We ran PBE on Cu2AlN2I(100) surface [No. 119] (3.8 Å film) and found that its average nearest-neighbor distance is 2.037 Å, its film thickness t from the outermost nuclear positions is 4.684 Å and its min. internuclear distance is 1.847 Å.
When hexagonal close-packed lead(0001) surface (8.8 Å film) is calculated with PBEsol, the average nearest-neighbor distance is 3.439 Å, the film thickness t from the outermost nuclear positions is 5.756 Å and the min. internuclear distance is 3.439 Å.
When IrPd2NiGe2(001) surface [No. 115] (19.3 Å film) is calculated with PBE, the average nearest-neighbor distance is 2.485 Å, the film thickness t from the outermost nuclear positions is 17.16 Å and the min. internuclear distance is 2.448 Å.
We ran rVV10 on an ultrathin sheet of VSnS4 [No. 12] (1 layer) and found that its average nearest-neighbor distance is 2.444 Å, its thickness between the outermost atoms is 2.899 Å, its lattice constant a is 3.503 Å and its b lattice parameter is 6.334 Å.